compound  case  theory  remark  change in adsorption energy from the clean surface (positive if weaker) [eV]
B-precovered Mo(110) (23.2 B per nm²) with adsorbed MoF6  surface cell area 1.12 nm²  RPBE//rev-vdW-DF2  the same calculation in rev-vdW-DF2 missed its lab check on clean surfaces; it binds differently on the clean surface  1.59